Formula & Space group & Theory & Remark & Largest atomic moment [μB] & Magnetisation [T] & Size of the spin polarisation at Fermi level [%] & Lead of parallel spins over the best other order [meV per magnetic atom] \\
\hline
CoFeSe$_3$ & No. 12 & r2SCAN+rVV10 & the magnetic order is undecided & 3.42 & 0.16 & 79 & -107 \\